DFT results

Task: estimate the HSE06-D3(BJ) on r2SCAN+rVV10 geometries result for one H atom on free-standing monolayer h-BN with a single B vacancy whose 3 rim atoms are replaced by O (remark: barely checked against measurements).
Answer: E_ads at the preferred site (vs. isolated atom, > 0 if bound) 0.03 eV, deepest-site energy with respect to half a H₂ molecule 2.23 eV and energy relative to an adatom on the pristine sheet, at its deepest site 0.00 eV

Task: estimate the PBEsol on rescaled r2SCAN geometries result for the Ti-P pair (Ti on Mo's site and P on Mo's site) in Mo (Im-3m) (108-site supercell, 5.22 Å apart, on lattice sites 5.23 Å apart, sharing no host neighbours) (remark: the same calculation in r2SCAN missed its lab check on indium's pairs in Cu and Ag).
Answer: binding energy (positive for attraction) 0.007 eV

Task: estimate the PBEsol on rescaled r2SCAN geometries result for the F-O pair (F off-centre on a vacant Al site and interstitial O) in cubic Al (Fm3̄m) (supercell of 108 sites, d(F–O) = 3.21 Å, no host neighbors in common, CN(F–Al) = 3, CN(O–Al) = 3) (remark: not checked against measurements; may include binding to the vacancy beside F; the interaction reaches far, so further shells and periodic images may matter).
Answer: binding energy (positive for attraction) 0.150 eV

Q: What does rev-vdW-DF2 on r2SCAN+rVV10 geometries give for one O atom on free-standing graphene with a trivacancy (remark: barely checked against measurements)?
A: The E_ads at the preferred site (vs. isolated atom, > 0 if bound) is 7.45 eV, the deepest-site energy with respect to half an O₂ molecule is -4.38 eV and the energy relative to an adatom on the pristine sheet, at its deepest site is -5.27 eV.

Q: What does HSE06-D3(BJ) on r2SCAN+rVV10 geometries give for one O atom on free-standing monolayer h-BN with a four-atom hole (one N and its three neighbours) whose 6 rim atoms are replaced by O (remark: barely checked against measurements)?
A: The E_ads at the preferred site (vs. isolated atom, > 0 if bound) is 1.73 eV, the deepest-site energy with respect to half an O₂ molecule is 0.95 eV and the energy relative to an adatom on the pristine sheet, at its deepest site is -0.34 eV.

Q: What does rev-vdW-DF2 on r2SCAN+rVV10 geometries give for one Fe atom on a free-standing 1H-MoSe₂ sheet missing one complete MoSe_6 trigonal prism (remark: the same calculation in r2SCAN+rVV10 missed its lab check; the empty opening is metastable; a lower state that displaces an atom of the sheet isn't counted)?
A: The E_bind at the most favourable binding site, free-atom reference, positive when bound is 5.44 eV and the energy at the most stable site relative to an adatom on the pristine sheet is -3.59 eV.

Q: What does RPBE on r2SCAN+rVV10 geometries give for one Hf atom on free-standing monolayer 1T-HfSe2 with two Se vacancies, one in each face and as close as they can be (remark: the same calculation in r2SCAN+rVV10 missed its lab check; the empty opening is metastable)?
A: The E_bind at the most favourable binding site, free-atom reference, positive when bound is 4.43 eV, the transition-state energy relative to the isolated atom, for passage through the sheet is -3.10 eV, the energy at the most stable site relative to an adatom on the pristine sheet is -0.44 eV and the ΔE_TS for passing through the sheet (ref. adatom on pristine sheet) is 0.90 eV.

Task: estimate the DFT-r2SCAN result for the B-O pair (interstitial B and interstitial O) in hexagonal Ru (P6₃/mmc) (96 atoms in the defect-free supercell) (remark: not checked against measurements; may not be converged with the cell's size).
Answer: E_bind for the most energetically favourable geometry found (positive if bound) 0.048 eV

Task: estimate the DFT-r2SCAN result for the Cu-O pair (Cu on Ru's site and interstitial O) in cubic RuAl (Pm3̄m) (CsCl-type, 108 sites, 2.31 Å separation, no host atom shared as a neighbour, O surrounded by 2 Al and 1 Ru) (remark: not checked against measurements; the interaction reaches far, so further shells and periodic images may matter).
Answer: binding energy (positive for attraction) 0.070 eV

Q: What does HSE06-D3(BJ) on r2SCAN+rVV10 geometries give for one H atom on free-standing monolayer 1H-MoS2 with one S vacancy in the upper face (remark: barely checked against measurements)?
A: The E_ads at the preferred site (vs. isolated atom, > 0 if bound) is 2.78 eV, the deepest-site energy with respect to half a H₂ molecule is -0.52 eV and the energy relative to an adatom on the pristine sheet, at its deepest site is -2.01 eV.

Task: estimate the PBEsol on rescaled r2SCAN geometries result for the Ti-O pair (Ti on Rh's site and interstitial O) in cubic Rh (Fm3̄m) (separated by 4.18 Å, 1 host atom adjacent to both, 4 Rh around O, 108-site supercell) (remark: not checked against measurements; the interaction reaches far, so further shells and periodic images may matter).
Answer: binding energy (positive for attraction) 0.098 eV

Task: estimate the rev-vdW-DF2 on r2SCAN+rVV10 geometries result for Y single atom on defective free-standing 1H-MoSe₂ monolayer with a four-atom vacancy (1 Mo + 3 neighbouring Se) cut from the upper side (remark: the same calculation in r2SCAN+rVV10 missed its lab check).
Answer: E_bind at the most favourable binding site, free-atom reference, positive when bound 6.65 eV, transition-state energy relative to the isolated atom, for passage through the sheet -5.71 eV, energy at the most stable site relative to an adatom on the pristine sheet -4.60 eV and ΔE_TS for passing through the sheet (ref. adatom on pristine sheet) -3.67 eV

Q: What does HSE06-D3(BJ) on r2SCAN+rVV10 geometries give for one B atom on free-standing monolayer 1H-WSe₂ with two Se vacancies, one in each face and as close as they can be (remark: barely checked against measurements)?
A: The E_ads at the preferred site (vs. isolated atom, > 0 if bound) is 6.01 eV and the energy relative to an adatom on the pristine sheet, at its deepest site is -3.94 eV.

Q: What does rev-vdW-DF2 on r2SCAN+rVV10 geometries give for a single Br atom on a pristine freestanding 1H-WS₂ monolayer (remark: barely checked against measurements)?
A: The E_ads at the preferred site (vs. isolated atom, > 0 if bound) is 0.81 eV and the deepest-site energy with respect to half a Br₂ molecule is 0.43 eV.

Q: What does r2SCAN+rVV10 give for Sb single atom on pristine 1T-phase ZrS₂ monolayer, free-standing (remark: this method missed its lab check; may not be converged)?
A: The E_bind at the most favourable binding site, free-atom reference, positive when bound is 0.55 eV.

Q: What does rev-vdW-DF2 on r2SCAN+rVV10 geometries give for Cs (single atom) / free-standing pristine 1L GaSe (remark: the same calculation in r2SCAN+rVV10 missed its lab check)?
A: The E_bind at the most favourable binding site, free-atom reference, positive when bound is 1.45 eV.